Simulation summary

## gaseous AlPhCl2, name: dichloro(phenyl)aluminium
ωB97X-D3(BJ) results
ZPVE: 2.589 eV

## gaseous NbCl3⁻, quartet, anion of: niobium trichloride
ωB97X-D3(BJ) results
ZPVE: 0.076 eV